Simulation summary

1. boron nitride in Fmm2, two-dimensional crystal, 3 ML: HSE06@PBE computed band gap 5.08 eV; vs experiment: BN (hexagonal, P63/mmc): band gap = 5.9 eV (monolayer, 298 K, approximate value)